First-principles data

r²SCAN gives Mg3WN4 (space group Pmn21) a shortest W–N distance of 1.85 Å and a shortest Mg–N distance of 2.06 Å. r²SCAN gives Ba4InIr3O12 (space group C2/m) a shortest Ir–O distance of 1.96 Å, a shortest In–O distance of 2.14 Å and a shortest Ba–O distance of 2.75 Å. r²SCAN+rVV10 gives CdSnSCl2 (space group Cmcm) a shortest Cd–S distance of 2.55 Å, a shortest Sn–S distance of 2.65 Å and a shortest Cd–Cl distance of 2.72 Å. r²SCAN gives Pr2AuP2O (space group C2/m) a P–P nearest-neighbor distance of 2.22 Å, a shortest Pr–O distance of 2.39 Å and a shortest Au–P distance of 2.41 Å. r²SCAN predicts that GaV2O5 (space group P-1) has a shortest V–O distance of 1.76 Å and a shortest Ga–O distance of 1.80 Å. r²SCAN+rVV10 gives InSbS3 (space group Pnma) a shortest Sb–S distance of 2.53 Å and a shortest In–S distance of 2.56 Å. r²SCAN+rVV10 gives Sr2RhZn (space group R3m) a shortest Rh–Zn distance of 2.49 Å, a shortest Sr–Rh distance of 3.20 Å and a shortest Sr–Zn distance of 3.20 Å. r²SCAN predicts that Sc6N5 (space group C2/m) has a shortest Sc–N distance of 2.16 Å.